Calculated properties

| compound | symmetry | method | result |
|---|---|---|---|
| SrCa2WN4 | Pbca | Boltzmann equation in r2SCAN | relative coherence contribution to the lattice thermal conductivity at 300 K (BTE, r2SCAN) 19.90 %; average relative linewidth ⟨Γ/ω⟩ at 300 K from the r2SCAN phonon Boltzmann equation 2.59 % |
| CuCdAlS3 | Cm | Boltzmann equation in r2SCAN | relative coherence contribution to the lattice thermal conductivity at 300 K (BTE, r2SCAN) 1.63 %; max-to-min anisotropy ratio of the phonon thermal conductivity at 300 K from r²SCAN BTE calculations 1.42; lowest principal lattice thermal conductivity at 300 K from the phonon Boltzmann equation with r2SCAN force constants 4.84 W/(m K); average relative linewidth ⟨Γ/ω⟩ at 300 K from the r2SCAN phonon Boltzmann equation 3.09 %; directionally averaged lattice contribution to the thermal conductivity at 300 K (DFT, r2SCAN) 5.7 W/(m K) |
| Ca3PbSe4 | Pm-3m | Boltzmann equation in r2SCAN+rVV10 | relative coherence contribution to the lattice thermal conductivity at 300 K (BTE, r2SCAN) 2.94 %; max-to-min anisotropy ratio of the phonon thermal conductivity at 300 K from r²SCAN BTE calculations 1.00; lowest principal lattice thermal conductivity at 300 K from the phonon Boltzmann equation with r2SCAN force constants 7.34 W/(m K); average relative linewidth ⟨Γ/ω⟩ at 300 K from the r2SCAN phonon Boltzmann equation 1.33 %; average lattice thermal conductivity at 300 K from the Boltzmann transport equation with r2SCAN 7.34 W/(m K) |
| MgGaF5 | C2221 | Boltzmann equation in r2SCAN | relative coherence contribution to the lattice thermal conductivity at 300 K (BTE, r2SCAN) 8.05 %; max-to-min anisotropy ratio of the phonon thermal conductivity at 300 K from r²SCAN BTE calculations 1.32; lowest principal lattice thermal conductivity at 300 K from the phonon Boltzmann equation with r2SCAN force constants 5.26 W/(m K); average relative linewidth ⟨Γ/ω⟩ at 300 K from the r2SCAN phonon Boltzmann equation 2.00 %; directionally averaged lattice contribution to the thermal conductivity at 300 K (DFT, r2SCAN) 5.95 W/(m K) |